Computed values

r2SCAN run on trigonal Al2Si7C7N2 (space group P3m1), temperature: 300, grain: 20 finished: phonon thermal conductivity along the c axis at 300 K from r2SCAN Boltzmann transport calculations = 194.41 W/m-K